Simulation summary

r2SCAN meta-GGA gives the 119Sn Mössbauer spectrum of Y2Sc2Sn2O (I4/mmm) an isomeric shift of Sn referred to CaSnO$_{3}$ or SnO$_{2}$ of 1.71 mm/s, a Sn quadrupole splitting of 0.00 mm/s, a zz component of the Sn electric-field-gradient tensor in its principal axis system of -0.01 ×10²¹ V/m² and an EFG asymmetry parameter η at the Sn site of 0.00. r2SCAN meta-GGA predicts that YGa2Sb (P4/mmm) has an Y 4d contribution to N(E$_{F}$) in states per eV per Y atom of 0.32, a Ga 4s contribution to N(E$_{F}$) in states per eV per Ga atom of 0.057, a Ga 4p contribution to N(E$_{F}$) in states per eV per Ga atom of 0.21, a Sb 5s contribution to N(E$_{F}$) in states per eV per Sb atom of 0.035 and a Sb 5p contribution to N(E$_{F}$) in states per eV per Sb atom of 0.18. r2SCAN meta-GGA gives hexagonal HfSc$_{2}$Zn$_{6}$ (P6/mmm) a reflectivity (450 nm) of 40 %, a reflectivity (550 nm) of 47 %, a reflectivity (633 nm) of 55 % and a reflectivity (650 nm) of 56 %. r2SCAN meta-GGA predicts that trigonal CsMo$_{2}$O$_{8}$Rh (P-3m1) has an E(VB) − E(VB−1) of 0.13 eV. r2SCAN meta-GGA gives cubic Ir$_{2}$Zn$_{11}$ (I-43m) an Ir 5d contribution to N(E$_{F}$) in states per eV per Ir atom of 0.49 and a Zn 3d contribution to N(E$_{F}$) in states per eV per Zn atom of 0.008. r²SCAN+rVV10 gives monoclinic Sc$_{3}$Se$_{2}$Te$_{2}$ (C2/m) a resistivity–mean free path product along the worst axis of 33.3 ×10⁻¹⁶ Ω m². r²SCAN+rVV10 shifted to the HSE06 gap predicts that TlAuSe (Pmma) has a computed onset–gap separation (E$_{onset}$ − E$_{gap}$) of 0.93 eV, an optical absorption edge at 10 μm⁻¹ (direct transitions only) of 1.67 eV, a direct absorption coefficient at 589 nm of 21 per μm and a photovoltaic efficiency limit of a 0.5 μm film from direct optical transitions of 1.0 %. r2SCAN meta-GGA gives hexagonal Co$_{3}$FeNb$_{2}$ (P6$_{3}$/mmc) a resistivity–mean free path product along the worst axis of 20.7 ×10⁻¹⁶ Ω m².